{"compound": "AlBN2", "space_group": "R3m", "system": "on the lattice of GaBN2", "method": "GW (G0W0 from HSE06)", "theoretical band gap [eV]": 5.1}
{"compound": "Sr2Ge3S8", "space_group": "C2/m", "method": "B3LYP", "theoretical band gap [eV]": 1.8}
{"compound": "LuCl3 (lutetium chloride)", "space_group": "P63/m", "system": "lattice parameters set to LuBr3 values", "method": "HSEsol", "theoretical band gap [eV]": 5.4}
{"compound": "Pb2Cd3SnTe6", "space_group": "P3m1", "method": "M11", "remark": "doubtful: the step to a band edge, which was taken from another method's bands, may not hold here", "theoretical band gap [eV]": 3.2}
{"compound": "Sr2AuCuP2", "space_group": "P-6m2", "method": "HSE06 hybrid DFT", "remark": "doubtful", "theoretical band gap [eV]": 0.3}
{"compound": "rhombohedral perovskite lanthanum aluminate", "system": "under +2.4% shear between [1-100] and [11-20]", "expt.": "unstrained LaAlO3 (perovskite, R-3c): band gap = 5.6 eV", "method": "HSE06 hybrid DFT", "theoretical band gap [eV]": 5.2}
{"compound": "C10H18Br2N4S2Sn", "space_group": "P-1", "method": "DFT-LDA", "theoretical band gap [eV]": 3.4}
{"compound": "ZnTiGa2", "space_group": "P4/mmm", "system": "lattice parameters set to MgTiGa2 values", "method": "HSE06 hybrid DFT", "theoretical band gap [eV]": 0.0}
{"compound": "MnPd2Al4", "space_group": "R-3m", "system": "on the lattice of MnNi2Al4", "method": "HSE06 hybrid DFT", "theoretical band gap [eV]": 0.0}
{"compound": "C2H10BN", "space_group": "P21/c", "system": "under 1.5 GPa", "method": "B1WC", "theoretical band gap [eV]": 7.8}
{"compound": "PtS2 (platinum disulfide)", "space_group": "P-3m1", "system": "lattice parameters set to NiS2 values", "expt.": "unstrained PtS2 (phase not stated): band gap = 1.03 eV (indirect)", "method": "HSE06+D3(BJ)", "theoretical band gap [eV]": 0.5}
{"compound": "Ru6CoIr", "space_group": "Pm-3", "method": "DFT (PBEsol)", "theoretical band gap [eV]": 0.0}
{"compound": "SrCaCu4O6", "space_group": "P21/m", "method": "HSE06 hybrid DFT", "theoretical band gap [eV]": 0.4}
{"compound": "Cr2OSBr2", "space_group": "Pmmn", "system": "at 0.5 GPa", "method": "GW (G0W0 from r2SCAN)", "theoretical band gap [eV]": 2.2}
{"compound": "InB3N2P2", "space_group": "Pmm2", "system": "+3% biaxial strain in the (010) plane, other dimensions held", "method": "GW (G0W0 from HSE06)", "theoretical band gap [eV]": 0.6}
{"compound": "MoCu", "space_group": "R-3m", "method": "vdW-DF3-opt1", "theoretical band gap [eV]": 0.0}